- CH3Cl on the Si-terminated (10-12) surface of TaSi2: optB88-vdW//rev-vdW-DF2 (remark: the same calculation in rev-vdW-DF2 missed its lab check on binding energies) harmonic free energy of adsorption at 10 Pa (200 °C) 0.75 eV, harmonic free energy of adsorption at 10 Pa (300 °C) 0.97 eV, harmonic free energy of adsorption at 10 Pa (400 °C) 1.19 eV
- surface-bound Al(N(CH3)2)2I on Al3Ta(110) with aluminum termination: optB88-vdW//rev-vdW-DF2 (remark: the same calculation in rev-vdW-DF2 missed its lab check on binding energies) harmonic free energy of adsorption at 10 Pa (200 °C) -1.60 eV, harmonic free energy of adsorption at 10 Pa (300 °C) -1.28 eV, harmonic free energy of adsorption at 10 Pa (400 °C) -0.95 eV
- O2 adsorbed on Si-terminated NbSi2(10-12): RPBE//rev-vdW-DF2 (remark: the same calculation in rev-vdW-DF2 missed its lab check on binding energies; some starts fell apart, so it may be short-lived) harmonic free energy of adsorption at 10 Pa (200 °C) -0.78 eV, harmonic free energy of adsorption at 10 Pa (300 °C) -0.54 eV, harmonic free energy of adsorption at 10 Pa (400 °C) -0.30 eV
- SiCl2 adsorbed on Si-terminated C54-TiSi2(111): optB88-vdW//rev-vdW-DF2 (remark: the same calculation in rev-vdW-DF2 missed its lab check on binding energies) harmonic free energy of adsorption at 10 Pa (200 °C) -0.62 eV, harmonic free energy of adsorption at 10 Pa (300 °C) -0.37 eV, harmonic free energy of adsorption at 10 Pa (400 °C) -0.12 eV
- Ru(MeCp)2 adsorbed on Ru(0001): optB88-vdW//rev-vdW-DF2 (remark: the same calculation in rev-vdW-DF2 missed its lab check on binding energies) harmonic free energy of adsorption at 10 Pa (200 °C) 0.02 eV, harmonic free energy of adsorption at 10 Pa (300 °C) 0.29 eV, harmonic free energy of adsorption at 10 Pa (400 °C) 0.55 eV
- Al/Sc-terminated Al3Sc(111) with adsorbed Al(CH3)3: optB88-vdW//rev-vdW-DF2 (remark: the same calculation in rev-vdW-DF2 missed its lab check on binding energies) harmonic free energy of adsorption at 10 Pa (200 °C) 0.23 eV, harmonic free energy of adsorption at 10 Pa (300 °C) 0.50 eV, harmonic free energy of adsorption at 10 Pa (400 °C) 0.77 eV
- SiI2 adsorbed on Si-terminated ZrSi2(021) (axes c < a < b): rev-vdW-DF2 (remark: this method missed its lab check on binding energies) harmonic free energy of adsorption at 10 Pa (200 °C) -1.18 eV, harmonic free energy of adsorption at 10 Pa (300 °C) -0.91 eV, harmonic free energy of adsorption at 10 Pa (400 °C) -0.64 eV
- SiH3OCH(CH2N(CH3)2)(CH3) adsorbate on Ni–Si-terminated NiSi(111): optB88-vdW//rev-vdW-DF2 (remark: the same calculation in rev-vdW-DF2 missed its lab check on binding energies; some starts fell apart, so it may be short-lived) harmonic free energy of adsorption at 10 Pa (200 °C) 0.18 eV, harmonic free energy of adsorption at 10 Pa (300 °C) 0.46 eV, harmonic free energy of adsorption at 10 Pa (400 °C) 0.73 eV
- adsorbed cyclo-CH2CH2CH2CH2CH2CH2CHCH on the (211) surface of rhodium: r²SCAN+rVV10//rev-vdW-DF2 (remark: the same calculation in rev-vdW-DF2 missed its lab check on binding energies; the slab's lower magnetic state isn't used) harmonic free energy of adsorption at 10 Pa (200 °C) -1.10 eV, harmonic free energy of adsorption at 10 Pa (300 °C) -0.82 eV, harmonic free energy of adsorption at 10 Pa (400 °C) -0.55 eV
- Al(N(CH3)2)2(iPr-amd) adsorbed on Al/Co-terminated CoAl(110), iPr-amd: N,N'-diisopropylacetamidinate: optB88-vdW//rev-vdW-DF2 (remark: the same calculation in rev-vdW-DF2 missed its lab check on binding energies) harmonic free energy of adsorption at 10 Pa (200 °C) -0.30 eV, harmonic free energy of adsorption at 10 Pa (300 °C) 0.07 eV, harmonic free energy of adsorption at 10 Pa (400 °C) 0.44 eV
- Ir(CH2CHCHCH2)Cp adsorbed on Ir(211): r²SCAN+rVV10//rev-vdW-DF2 (remark: the same calculation in rev-vdW-DF2 missed its lab check on binding energies) harmonic free energy of adsorption at 10 Pa (200 °C) -3.69 eV, harmonic free energy of adsorption at 10 Pa (300 °C) -3.38 eV, harmonic free energy of adsorption at 10 Pa (400 °C) -3.08 eV
- CH3CH2CH2CH3 on CsCl-structured RuSi(110), mixed Ru/Si termination: rev-vdW-DF2 (remark: this method missed its lab check on binding energies) harmonic free energy of adsorption at 10 Pa (200 °C) 0.67 eV, harmonic free energy of adsorption at 10 Pa (300 °C) 0.91 eV, harmonic free energy of adsorption at 10 Pa (400 °C) 1.14 eV
- AlCl adsorbed on Mo(321): optB88-vdW//rev-vdW-DF2 (remark: the same calculation in rev-vdW-DF2 missed its lab check on binding energies) harmonic free energy of adsorption at 10 Pa (200 °C) -2.26 eV, harmonic free energy of adsorption at 10 Pa (300 °C) -2.02 eV, harmonic free energy of adsorption at 10 Pa (400 °C) -1.78 eV
- CH3F on Si-terminated tetragonal WSi2(112): r²SCAN+rVV10//rev-vdW-DF2 (remark: the same calculation in rev-vdW-DF2 missed its lab check on binding energies) harmonic free energy of adsorption at 10 Pa (200 °C) 0.74 eV, harmonic free energy of adsorption at 10 Pa (300 °C) 0.92 eV, harmonic free energy of adsorption at 10 Pa (400 °C) 1.10 eV
- SiBr3CH3/W(110): optB88-vdW//rev-vdW-DF2 (remark: the same calculation in rev-vdW-DF2 missed its lab check on binding energies) harmonic free energy of adsorption at 10 Pa (200 °C) 0.32 eV, harmonic free energy of adsorption at 10 Pa (300 °C) 0.57 eV, harmonic free energy of adsorption at 10 Pa (400 °C) 0.82 eV
- MoO2Cl adsorbed on Si-terminated Mo5Si3(110): RPBE//rev-vdW-DF2 (remark: the same calculation in rev-vdW-DF2 missed its lab check on binding energies) harmonic free energy of adsorption at 10 Pa (200 °C) -0.91 eV, harmonic free energy of adsorption at 10 Pa (300 °C) -0.60 eV, harmonic free energy of adsorption at 10 Pa (400 °C) -0.29 eV